{"formula": "H atom transfer from adsorbed SiHI to the Si-terminated NiSi2(111) surface, leaving SiI*", "xc": "rev-vdW-DF2", "remark": "this method missed its lab check", "activation energy from the adsorbed reactant [eV]": 0.30}
{"formula": "AlBrCl adsorbed on the Al-terminated Al3Ti(110) surface", "xc": "optB88-vdW//rev-vdW-DF2", "remark": "the same calculation in rev-vdW-DF2 missed its lab check", "formation energy referenced to solid Al and gas-phase HBr, HCl and H2 [eV]": -3.68}
{"formula": "amorphous SiO2 surface with an OH density of 4.1 nm⁻²", "case": "reaction O-H* + GeCl4 → O-GeCl3* + HCl, supercell area of 1.45 nm²", "xc": "r²SCAN+rVV10", "remark": "one patch of a glass that a learned potential made; the slab has a lower form", "lower bound on the imaginary frequency of the transition state [1/cm]": 81, "ZPE correction to the transition-state energy, relative to the separated reactants [eV]": -0.07}
{"formula": "gas-phase dissociation WF5(NEtMe) → WF5 + NEtMe", "xc": "B2GP-PLYP-D3(BJ)//ωB97X-D3(BJ)", "remark": "not checked against measurements", "bond dissociation energy (BDE) at 0 K [eV]": 3.34}
{"formula": "CO adsorbed on Mo(110) precovered with 8.0 O per nm²", "case": "1.12 nm² cell", "xc": "rev-vdW-DF2", "q_Bader(ads) [e]": -0.43, "Δφ on adsorption [eV]": 0.18, "highest harmonic wavenumber of the adsorbate [1/cm]": 1868}
{"formula": "MoSi2", "sg": "I4/mmm", "case": "unsupported 1.17-nm-thick nanosheet with (001) faces, made, atomic layers: 9, termination: Si on Mo (both surfaces), as-cut outer layer spacing: 1.29 Å, adsorbate: Cl (ordered, top surface, 9.7 atoms/nm²), temperature: 300 K, current direction: [010], projection: atomic spheres", "xc": "r2SCAN meta-GGA", "remark": "the adsorbed atoms are so close that they probably repel and overlap", "proportion of the total ballistic conductance G_bal in atomic plane 6 from the top (a plane of silicon) [%]": 1.0, "proportion of the total ballistic conductance G_bal in atomic plane 7 from the top (a plane of silicon) [%]": 0.7, "proportion of the total ballistic conductance G_bal in atomic plane 8 from the top (a plane of molybdenum) [%]": 25.5, "proportion of the total ballistic conductance G_bal in atomic plane 9 from the top (a plane of silicon) [%]": 8.2}
{"formula": "an O vacancy near the interface of SiO2 on Si0.5Ge0.5(001) strained to Si", "case": "3.0 Å into the amorphous SiO2 from interface 2, at a site bonded to 2 Si", "xc": "r2SCAN meta-GGA", "remark": "one site in one model; shallow levels aren't counted", "defect charge q stable over the whole Si0.5Ge0.5 bandgap [e]": 0.00}
{"formula": "the aqueous conversion of [PbCl2(H2O)] (trigonal pyramidal, singlet) to [PbCl2(H2O)2] (seesaw, singlet)", "case": "balanced by liquid water", "xc": "LC-ωPBE-D3(BJ)/SMD//B3LYP-D4 with no outer waters", "remark": "not checked against measurements", "standard ΔG at 25 °C [kJ mol⁻¹]": 3.8}
{"formula": "amorphous oxide of In and Zn in the atomic ratio 1:5", "case": "O atom (neighbours Zn at 1.99 Å (which has 4 O), Zn at 2.06 Å (5 O), In at 2.10 Å (5 O), In at 2.19 Å (4 O); 3.26 Å from the defect) at an O vacancy (charge +1; the missing O was bonded to 2 In and 2 Zn; nearest metals In at 2.0 Å, Zn at 2.1 Å, In at 2.5 Å, Zn at 2.6 Å and Zn at 3.4 Å)", "xc": "r2SCAN meta-GGA", "remark": "not checked against measurements; a learned potential made the glass; it may ionize in a larger cell; this form is never the stable one in HSE06", "A_iso(¹⁷O) [MHz]": -85.0, "smallest-magnitude principal value of the ¹⁷O hyperfine tensor [MHz]": -75.0, "¹⁷O HFC tensor principal value of intermediate magnitude [MHz]": -75.0, "principal value of A(¹⁷O) with the largest magnitude [MHz]": -104}
{"formula": "ordered Hf0.5Zr0.5O2", "sg": "Pc", "case": "interstitial C atom, ordered alloy, lowest-energy configuration along the migration path", "xc": "r2SCAN meta-GGA", "remark": "a rival form or path lies close; an unsure charge correction; not checked against measurements", "relaxation volume at charge +4, Fermi level at the top of the valence band [Å3]": 13.9, "relaxation volume in charge state +4 with the Fermi level at the conduction band minimum [Å3]": 22.2}
{"formula": "Al(Me-amd)Cl* → AlCl* + Me-amd* on the Al/Ir-terminated IrAl(110) surface", "case": "Me-amd: N,N'-dimethylacetamidinate", "xc": "rev-vdW-DF2", "remark": "this method puts whole depositions too far uphill", "reaction energy with each species adsorbed separately [eV]": 0.16}
{"formula": "α-AlF3(01-12) with one extra AlF3 formula unit", "case": "reaction Al(HCOO)* + F* + HCOOH(g) → Al(HCOO)2* + HF(g) at the added Al atom (originally bonded to 5 F), cell area 1.92 nm²", "xc": "RPBE//r²SCAN+rVV10", "remark": "not checked against measurements; a state may be metastable", "reaction energy of ligand uptake [eV]": -0.41}
{"formula": "conversion of SiCH3* + H* to CH4* + Si* over δ-Ni2Si(100) with Ni termination (b the shortest axis, c the longest)", "xc": "harmonic transition-state theory on RPBE//rev-vdW-DF2", "remark": "the surface itself rearranges", "log10 of the reverse reaction rate per site in s⁻¹ at unit coverages and 300 °C": -5.2}
{"formula": "gas-phase ion-pair formation e⁻ + B(vinyl)Cl2 → B(vinyl)Cl⁺ + Cl⁻ + e⁻", "xc": "PBE0-D3(BJ)//ωB97X-D3(BJ)", "remark": "not checked against measurements", "reaction threshold energy from thermochemistry at 0 K [eV]": 8.36}
{"formula": "gas-phase ion-pair formation e⁻ + GaMe2(AsH3) → GaMe(AsH3)⁺ + CH3⁻ + e⁻", "xc": "PBE0-D3(BJ)//ωB97X-D3(BJ)", "remark": "not checked against measurements", "reaction threshold energy from thermochemistry at 0 K [eV]": 8.56}
{"formula": "reaction AlH3(PH3)(g) → AlH2(PH3)(g) + H(g)", "xc": "ωB97M-V//ωB97X-D3(BJ)", "remark": "not checked against measurements", "bond dissociation energy (BDE) at 0 K [eV]": 3.67}
{"formula": "atomic Ru adsorbed on Ru(0001) precovered with 3.9 C per nm²", "case": "1.02 nm² cell", "xc": "optB88-vdW//rev-vdW-DF2", "remark": "the same calculation in rev-vdW-DF2 missed its lab check on clean surfaces; the search may have missed a lower arrangement of the layer", "formation energy referenced to solid Ru [eV]": 1.43, "weakening of adsorption relative to the clean surface (positive if weaker) [eV]": 0.17}
{"formula": "dissociation of NH2NH* into NHNH* and H* on N-terminated ε-TaN(10-11)", "xc": "optB88-vdW//rev-vdW-DF2", "remark": "the same calculation in rev-vdW-DF2 missed its lab check", "activation energy from the adsorbed reactant [eV]": 0.56}
{"formula": "gas-phase dissociative electron attachment e⁻ + Si(OH)3(OMe) → Si(OH)3 + OCH3⁻", "xc": "ωB97M-V//ωB97X-D3(BJ)", "remark": "not checked against measurements", "reaction threshold energy from thermochemistry at 0 K [eV]": 3.86}
{"formula": "e + Ir(SiH3)(CO)4 → SiH3 + Ir(CO)4+ + 2e (dissociative ionization, gas phase)", "xc": "ωB97M-V//ωB97X-D3(BJ)", "remark": "not checked against measurements", "reaction threshold energy from thermochemistry at 0 K [eV]": 9.70}
{"formula": "gas-phase dissociative electron attachment e⁻ + Hf(OMe)3(SMe) → Hf(OMe)3 + SMe⁻", "xc": "ωB97M-V//ωB97X-D3(BJ)", "remark": "not checked against measurements", "reaction threshold energy from thermochemistry at 0 K [eV]": 2.10}
{"formula": "P at the Ru(0001)/β-Si3N4(0001) coincidence interface", "case": "Ru replaced by a solute atom 0.9 Å from the interface, coverage one solute per 1.58 nm², 25 and 3 surface cells matched, relative rotation 30°, Si3N4 strained 2.6% and 2.6%", "xc": "r2SCAN meta-GGA", "remark": "not checked against measurements; an idealized interface, with no sites tried inside the Si3N4", "E_seg vs. substitutional solute in bulk Ru (E_seg < 0: segregation favored) [eV]": -0.74}
{"formula": "K adatom on free-standing 1H-phase MoS2 monolayer with three missing S columns about a single ring", "case": "relaxed adsorbed position, 75 atoms per periodic cell of the sheet", "xc": "r²SCAN+rVV10", "HOMO level, with the atom-side vacuum level as zero [eV]": -5.02, "ε_LUMO relative to E_vac on the atom's side [eV]": -4.54}
{"formula": "amorphous In-Ga-Zn oxide (In:Ga:Zn = 2:1:1)", "case": "O atom (bonded to 1 In, 1 Ga and 1 Zn; 3.93 Å from the defect) at interstitial H (charge +1; as a hydroxyl; nearest metals Zn at 2.5 Å, Ga at 2.5 Å, In at 2.6 Å, Ga at 2.7 Å and In at 2.8 Å)", "xc": "r2SCAN meta-GGA", "remark": "such values missed their lab check; a learned potential made the glass", "C_Q(¹⁷O) [MHz]": 3.61, "electric-field-gradient (EFG) asymmetry η": 0.32}